DFT results

At the r2SCAN+rVV10 level, the reaction N-H* + HfCl4 → N-HfCl3* + HCl (first ligand exchange) on β-Si3N4(0001) with 6.0 NH2 and 6.0 NH per nm² (1.50 nm² cell) shows a Hf-N bond length of the newly formed bond in the product of 2.12 Å.